Computed values

With LDA+U, we obtain for rhombohedral CuAlO<sub>2</sub> in R3m, #160 a theoretical bandgap of 0.00 eV. Experiment gives SnO2 (phase not stated) a band gap of 3.6 eV (bulk, approximate). Calculations on pyrite-type SnO2 in Pa-3 with GW (G₀W₀@PBE) yield a theoretical bandgap of 1.17 eV. With LDA, we obtain for trigonal AuGaO<sub>2</sub> in P3m1, #156 a theoretical bandgap of 0.00 eV. With r²SCAN, we obtain for Cd3HgS4 in P-43m (on the lattice of Cd3HgSe4) a theoretical bandgap of 0.84 eV. With HSE06@PBE, we obtain for rhombohedral MgCdSn<sub>2</sub>O<sub>6</sub> in R3, #146 (+1.5% uniaxial strain along [0001]) a theoretical bandgap of 3.37 eV. Calculations on rhombohedral NaLiClBr in R3m, #160 with HSE06@PBE yield a theoretical bandgap of 5.59 eV. Calculations on NbWS3Te in P3m1 with WC yield a theoretical bandgap of 0.00 eV. With GGA-PBEsol, we obtain for RbK5Cl6 in C2/m (+2.25% biaxial strain in the (100) plane, other dimensions held) a theoretical bandgap of 4.88 eV. With GGA-PBE, we obtain for monoclinic Ta<sub>2</sub>H in C2/m, #12 a theoretical bandgap of 0.00 eV. With LDA, we obtain for orthorhombic Cs<sub>4</sub>GaVAs<sub>4</sub> in I222, #23 (-3.6% biaxial strain in the (010) plane) a theoretical bandgap of 0.00 eV. Calculations on cubic CsNaSe in F-43m, #216 with HSE06@PBE yield a theoretical bandgap of 2.33 eV. Calculations on tetragonal Fe<sub>4</sub>Co<sub>3</sub>Ni in P4/mmm, #123 (+1.5% uniaxial strain along [110]) with GGA-PBE yield a theoretical bandgap of 0.00 eV. Calculations on trigonal Zn<sub>2</sub>SSe in P3m1, #156 with HSE06@PBE yield a theoretical bandgap of 2.30 eV. With PBE0+D3(BJ), we obtain for orthorhombic MgH<sub>2</sub> in Imma, #74 (started as Imma) a theoretical bandgap of 4.78 eV. Calculations on cubic CuPt<sub>7</sub> in Fm-3m, #225 with GGA-PBEsol yield a theoretical bandgap of 0.00 eV. As measured, unstrained NaBr (Fm-3m) has a band gap of 7.4 eV. Calculations on NaBr in Fm-3m (on the lattice of AgBr) with HSE03 yield a theoretical bandgap of 5.67 eV.